First-principles data

WMoTe4 (tungsten molybdenum telluride) (#38) | DFT (LDA) (remark: without LO-TO splitting) | highest phonon wavenumber at q = 0 (without LO–TO splitting): 283 cm⁻¹
Sc4AuAg2In intermetallic (#166) | hybrid DFT (HSE06) (remark: without LO-TO splitting) | highest phonon wavenumber at q = 0 (without LO–TO splitting): 215 cm⁻¹
C3NH5Br, sheet | HSEsol (remark: without LO-TO splitting) | highest phonon wavenumber at q = 0 (without LO–TO splitting): 3206 cm⁻¹
Ag5Cu3 intermetallic (#107) | hybrid DFT (HSE06) (remark: without LO-TO splitting) | highest phonon wavenumber at q = 0 (without LO–TO splitting): 187 cm⁻¹
Na2MgGeS4 (#121) | PET-MAD-S 1.6 (machine-learned potential) (remark: without LO-TO splitting) | highest phonon wavenumber at q = 0 (without LO–TO splitting): 401 cm⁻¹
Pt8Ni intermetallic (#139) | PET-OMat-S (machine-learned potential) (remark: without LO-TO splitting) | highest phonon wavenumber at q = 0 (without LO–TO splitting): 173 cm⁻¹
Cr2Ir2Co2GaSi (#115) | DFT-PBEsol (remark: without LO-TO splitting) | highest phonon wavenumber at q = 0 (without LO–TO splitting): 345 cm⁻¹
Ba3Ge4 (barium germanide) (#71) | PET-OMAD-S (machine-learned potential) (remark: without LO-TO splitting) | highest phonon wavenumber at q = 0 (without LO–TO splitting): 220 cm⁻¹
Hf2Sn3S4Se6 (#156) | PET-OMat-S+D3(BJ) (machine-learned potential) (remark: without LO-TO splitting) | highest phonon wavenumber at q = 0 (without LO–TO splitting): 329 cm⁻¹
GaAlAsSb (Pmc21) | SG4 (remark: without LO-TO splitting) | highest phonon wavenumber at q = 0 (without LO–TO splitting): 351 cm⁻¹
YFe2NiGa4 intermetallic (#166) | SevenNet-l3i5 (machine-learned potential) (remark: without LO-TO splitting) | highest phonon wavenumber at q = 0 (without LO–TO splitting): 259 cm⁻¹
La3YAl2O9 (P3m1) | MACE-MPA-0 (machine-learned potential) (remark: without LO-TO splitting) | highest phonon wavenumber at q = 0 (without LO–TO splitting): 706 cm⁻¹
BaRuN3 (barium ruthenium nitride) (#12) | PET-OMAD-S (machine-learned potential) (remark: without LO-TO splitting) | highest phonon wavenumber at q = 0 (without LO–TO splitting): 1691 cm⁻¹
ZrHfPd2Si4 (Pm) | PET-OMAD-S (machine-learned potential) (remark: without LO-TO splitting) | highest phonon wavenumber at q = 0 (without LO–TO splitting): 427 cm⁻¹
CaMnAlIn2 intermetallic (#123) | PET-OMat-S (machine-learned potential) (remark: not the ground state; without LO-TO splitting) | highest phonon wavenumber at q = 0 (without LO–TO splitting): 436 cm⁻¹
ScPo (P63/mmc) | PET-MAD-S 1.6 (machine-learned potential) (remark: without LO-TO splitting) | highest phonon wavenumber at q = 0 (without LO–TO splitting): 184 cm⁻¹
In2Sc3Ga2P7 (indium scandium gallium phosphide) (#107) | MACE-MPA-0 (machine-learned potential) (remark: without LO-TO splitting) | highest phonon wavenumber at q = 0 (without LO–TO splitting): 282 cm⁻¹
Sn3PtS8 (P-3m1) | PET-MAD-S 1.6+D3(BJ) (machine-learned potential) (remark: without LO-TO splitting) | highest phonon wavenumber at q = 0 (without LO–TO splitting): 376 cm⁻¹
Pd8Ge (palladium germanide) (#139) | DFT-PBEsol (remark: without LO-TO splitting) | highest phonon wavenumber at q = 0 (without LO–TO splitting): 218 cm⁻¹
WMoS3Se, free-standing 2D crystal, -1% uniaxial strain in its plane, at right angles to a shortest lattice vector | DFT-PBEsol (remark: without LO-TO splitting) | highest phonon wavenumber at q = 0 (without LO–TO splitting): 446 cm⁻¹
Zr3Rh intermetallic (#223) | DFT-PBEsol (remark: without LO-TO splitting) | highest phonon wavenumber at q = 0 (without LO–TO splitting): 252 cm⁻¹
body-centered tetragonal NbO2 (#88), +1% biaxial strain in the (001) plane, other dimensions held | DFT (r2SCAN) (remark: without LO-TO splitting) | highest phonon wavenumber at q = 0 (without LO–TO splitting): 759 cm⁻¹
WMoO6 (tungsten molybdenum oxide) (#160) | PET-MAD-S 1.6 (machine-learned potential) (remark: without LO-TO splitting) | highest phonon wavenumber at q = 0 (without LO–TO splitting): 1036 cm⁻¹
Ni2GeSe4 (#227) | hybrid DFT (HSE06) (remark: doubtful: the run may have ended in a false, metastable or unconverged electronic or spin state; without LO-TO splitting) | highest phonon wavenumber at q = 0 (without LO–TO splitting): 243 cm⁻¹
C2H6Zn (P21/c) | PET-OMat-S+D3(BJ) (machine-learned potential) (remark: without LO-TO splitting) | highest phonon wavenumber at q = 0 (without LO–TO splitting): 3060 cm⁻¹
AuSb2 (gold antimonide) (#225), on the lattice of AuAl2 | DFT-PBEsol (remark: without LO-TO splitting) | highest phonon wavenumber at q = 0 (without LO–TO splitting): 211 cm⁻¹
RbAuSe (rubidium gold selenide) (#63), +2% biaxial strain in the (001) plane, other dimensions held | DFT-PBEsol (remark: without LO-TO splitting) | highest phonon wavenumber at q = 0 (without LO–TO splitting): 234 cm⁻¹
Mg2Zn2S3Te (#160) | MACE-MPA-0+D3(BJ) (machine-learned potential) (remark: without LO-TO splitting) | highest phonon wavenumber at q = 0 (without LO–TO splitting): 360 cm⁻¹
La3HfN2 (lanthanum hafnium nitride) (#139) | PET-OMat-S (machine-learned potential) (remark: without LO-TO splitting) | highest phonon wavenumber at q = 0 (without LO–TO splitting): 559 cm⁻¹
CsZnIrCl6 (cesium zinc iridium chloride) (#149) | SevenNet-l3i5+D3(BJ) (machine-learned potential) (remark: without LO-TO splitting) | highest phonon wavenumber at q = 0 (without LO–TO splitting): 330 cm⁻¹
BeGePSb (#9) | DFT-PBEsol (remark: without LO-TO splitting) | highest phonon wavenumber at q = 0 (without LO–TO splitting): 610 cm⁻¹
In2SnCl4 (C2/m) | DFT-PBEsol (remark: without LO-TO splitting) | highest phonon wavenumber at q = 0 (without LO–TO splitting): 197 cm⁻¹